Calculated properties

TiPt3SSe7 (space group Pm), +1.6% uniaxial strain along [010] by r2SCAN+D3(BJ) → lattice constant a 6.221 Å, b-axis lattice constant 3.711 Å, lattice parameter c 11.15 Å, theoretical density 7.862 g/cm3, mean nearest-neighbour distance 2.469 Å, shortest Ti–X distance (X in the first shell) 2.321 Å
ordered Hf0.25Zr0.75N (space group #12), ε_[010] = +0.8%, uniaxial by DFT-r2SCAN → volume per atom 12.0 Å^3/atom
ordered InSb0.5P0.5 (space group #115), with the lattice vectors of In2AsP by DFT-PBE → mean nearest-neighbour distance 2.587 Å, ⟨d⟩ from the Sb site to its 4 NNs 2.727 Å
LuSH (space group P4/nmm) by r2SCAN+rVV10 → volume per atom 14.3 Å^3/atom
AuCu2Ti (space group #123), (001) biaxial strain, ε = -1% by DFT-PBEsol → magnetic moment 0.13 μB per atom
CuInP2Se6, two-dimensional (2D) nanosheet, uniaxial strain of +2% parallel to the shortest primitive vector, no Poisson relaxation by DFT-PBEsol (remark: doubtful) → hole effective mass (harmonic mean over directions) 0.538 m₀
N3O4Sc3Ti2 (space group #119) by DFT-PBEsol → calculated minimum direct energy gap 0.405 eV
L10 CoNi (space group P4/mmm), at 15 GPa by DFT-PBEsol → volume per atom 9.8 Å^3/atom
CoOs (space group #221) by DFT-PBEsol → volume per atom 12.2 Å^3/atom
Cd5Al3 (space group F222) by PET-OMat-S (machine-learned potential) → volume per atom 20.6 Å^3/atom
Y2CdZrO6 (space group P21/c), -3% uniaxial strain along [100] by DFT-PBE → strain energy per atom 1.609 meV/atom, uniaxial stress (tension positive) -1.018 GPa
Ba2FeTaO6 (space group P4/mmm) by LAK → density of electronic states g(E) within roughly 0.2 eV on either side of the Fermi level 0.089 states/eV per atom, electron spin polarization in an energy window around E_F -42.76 %, largest local magnetic moment (spin contribution) 4.100 Bohr magnetons
BN, sheet by DFT-PBE (remark: without LO-TO splitting) → highest phonon wavenumber at q = 0 (without LO–TO splitting) 1339 cm-1
HfMo3N4 (space group #65) by SevenNet-0 (machine-learned potential) (remark: doubtful: it relaxed to a cell whose proportions differ from the given one's by over 8%) → min. optical phonon freq. at Γ (imag. as negative) -239.8 cm-1
hexagonal close-packed Lu by DFT-PBE → density of electronic states g(E) within roughly 0.2 eV on either side of the Fermi level 1.635 states/eV per atom, avg. Fermi velocity v_F 3.056 10⁵ m/s
Cu2GdLaO4 (space group #12) by DFT-PBE → hole effective mass (harmonic mean over directions) 1.773 m₀, largest local magnetic moment (spin contribution) 6.754 Bohr magnetons
MnNaO4Y (space group #57) by PBE+U → heat of formation -2.61 eV per atom
NaLaSn2O6 (space group Fm-3m) by DFT-HSE06 → calculated minimum direct energy gap 3.494 eV
O2Si (space group #74), (100) biaxial strain, ε = -0.8% by HSE06@PBE → calculated VBM–CBM gap 7.16 eV [experiment: unstrained O2Si (phase not stated): band gap = 8.95 eV]
spinel CdS4Y2, (001) biaxial strain, ε = -1.5% by PBE0 → calculated minimum direct energy gap 2.815 eV
GeIr3Si2Ti3 (space group #174), (0001) biaxial strain, ε = +1% by DFT-PBEsol → volume per atom 14.6 Å^3/atom
In2Ga3AlN6 (space group Cm), -0.75% biaxial strain in the (100) plane by DFT-PBEsol → strain energy per atom 1.659 meV/atom, average in-plane stress (tensile positive) -2.711 GPa
InN4Ti3 (space group #221) by DFT-PBEsol (remark: without LO-TO splitting) → highest phonon wavenumber at q = 0 (without LO–TO splitting) 626 cm-1
In2TeSe, sheet, +1% biaxial strain in its plane by rSCAN (remark: doubtful) → IP 5.77 eV
Mn3Co2Al3 (space group P-6m2) by DFT-PBEsol (remark: doubtful: it includes the strain energy of another functional's geometry) → heat of formation -0.14 eV per atom
ordered Ga0.25Sc0.75N (space group #215) by AM05 → hole effective mass (harmonic mean over directions) 2.357 m₀
rock-salt CsF, (001) biaxial strain, ε = +1% by HSE06@PBE → calculated minimum direct energy gap 7.650 eV
Hf6AlSiC4 (space group P-6m2) by DFT-PBE → density of electronic states g(E) within roughly 0.4 eV on either side of the Fermi level 0.261 states/eV per atom
HfZr3Si8 (space group C222) by PET-MAD-S 1.6 (machine-learned potential) → shear modulus (VRH average) 85.13 GPa, Hill-averaged Young's modulus 207.1 GPa
ordered NiSe0.5Te0.5, two-dimensional (2D) nanosheet by optB88-vdW → heat of formation 0.03 eV per atom
Si2VZr (space group #47) by PET-OMAD-S (machine-learned potential) → shear modulus (VRH average) 58.69 GPa, Hill-averaged Young's modulus 154.6 GPa, ν (Hill average) 0.317, longitudinal sound speed in the polycrystalline material 6.326 km s⁻¹, isotropic aggregate V_S 3.274 km s⁻¹, Debye temperature (elastic) 442.1 K
InGaPSb (space group R3m), -1.5% biaxial strain in the (0001) plane by MACE-MPA-0 (machine-learned potential) → min. optical phonon freq. at Γ (imag. as negative) 47.08 cm-1